Calculated properties

formula, system, functional, "r(Cl-Al) at the TS, bond formed [Å]", "r(B-F) at the TS, bond formed [Å]", "r(B-Cl) at the TS, bond broken [Å]", "r(F-Al) at the TS, bond broken [Å]", lower limit of the imaginary vibrational frequency at the transition state [1/cm]
α-AlF3(11-20), "ligand transfer F* + BCl3 → Cl* + BFCl2, which hands Cl to a top Al atom (originally bonded to 5 F), 1.39 nm² cell", r2SCAN+rVV10, 2.16, 1.35, 2.48, 2.54, 131